Computed values

crystal; space group; method; result
Al3Y5C4; P4/mbm; DFT (r2SCAN); "imaginary dielectric function ε2 (interband only) at 0.5 eV 10; imaginary dielectric function ε2 (interband only) at 0.75 eV 17; imaginary dielectric function ε2 (interband only) at 1 eV 12; imaginary dielectric function ε2 (interband only) at 1.25 eV 10; imaginary dielectric function ε2 (interband only) at 1.5 eV 9.7; imaginary dielectric function ε2 (interband only) at 2 eV 14"
Y2Ir5B4; Fmmm; DFT (r2SCAN); "imaginary dielectric function ε2 (interband only) at 0.5 eV 20; imaginary dielectric function ε2 (interband only) at 0.75 eV 7.7; imaginary dielectric function ε2 (interband only) at 1 eV 13; imaginary dielectric function ε2 (interband only) at 1.25 eV 23; imaginary dielectric function ε2 (interband only) at 1.5 eV 26; imaginary dielectric function ε2 (interband only) at 2 eV 21"
Ga5Pt2Y4; P2/m; DFT (r2SCAN); "imaginary dielectric function ε2 (interband only) at 3 eV 10; imaginary dielectric function ε2 (interband only) at 5 eV 7.3"
Zn7Mg2Sr3; R-3m; DFT (r2SCAN); "imaginary dielectric function ε2 (interband only) at 0.5 eV 106; imaginary dielectric function ε2 (interband only) at 0.75 eV 61; imaginary dielectric function ε2 (interband only) at 1 eV 45; imaginary dielectric function ε2 (interband only) at 1.25 eV 34; imaginary dielectric function ε2 (interband only) at 1.5 eV 20; imaginary dielectric function ε2 (interband only) at 2 eV 11"
Sn2Ti4N; I4/mmm; DFT (r2SCAN); "imaginary dielectric function ε2 (interband only) at 3 eV 16; imaginary dielectric function ε2 (interband only) at 5 eV 11"
Th3Ni5; P-62m; DFT (r2SCAN); "imaginary dielectric function ε2 (interband only) at 0.5 eV 102; imaginary dielectric function ε2 (interband only) at 0.75 eV 41; imaginary dielectric function ε2 (interband only) at 1 eV 40; imaginary dielectric function ε2 (interband only) at 1.25 eV 31; imaginary dielectric function ε2 (interband only) at 1.5 eV 24; imaginary dielectric function ε2 (interband only) at 2 eV 22"
YScAl6; P-6m2; DFT (r2SCAN); "imaginary dielectric function ε2 (interband only) at 3 eV 23; imaginary dielectric function ε2 (interband only) at 5 eV 8.1"
InZnAg2Mg; P3m1; DFT (r2SCAN); "imaginary dielectric function ε2 (interband only) at 3 eV 13; imaginary dielectric function ε2 (interband only) at 5 eV 2.7"